First-principles data

DFT (r2SCAN) run on Sr2PtRuO6 [C2/m], at 600 K finished: frequency below which heat is carried in 100 nm grains (50%) = 63 cm-1, frequency below which heat is carried in 100 nm grains (90%) = 197 cm-1
r2SCAN+rVV10 run on orthorhombic chromium antimony trisulfide [Pnma, No. 62], at 300 K finished: frequency below which heat is carried in 100 nm grains (50%) = 94 cm-1, frequency below which heat is carried in 100 nm grains (90%) = 190 cm-1
DFT (r2SCAN) run on trigonal YTiSbO6 [P-31c, No. 163], at 300 K finished: frequency below which heat is carried in 100 nm grains (50%) = 86 cm-1, frequency below which heat is carried in 100 nm grains (90%) = 231 cm-1
r2SCAN+rVV10 run on orthorhombic BaAsF [Cmcm, No. 63], at 300 K finished: frequency below which heat is carried in 100 nm grains (50%) = 62 cm-1, frequency below which heat is carried in 100 nm grains (90%) = 169 cm-1